Computed values

We ran DFT-HSE06 on the La_{Hf}–Mg_{Hf} center in o-hafnium oxide [No. 29] (charge 0, spin 1/2, about C1 symmetry, nucleus: Hf with 7 O at 2.03 to 2.26 Å, 2.11 Å from the atom with the most spin) (remark: the electron may be partly the host's own; the isotropic part lacks core polarization) and found that its isotropic hyperfine coupling constant of ¹⁷⁷Hf is -20.6 MHz and its ¹⁷⁷Hf anisotropic hyperfine parameter b (A∥ = a + 2b) is -0.76 MHz.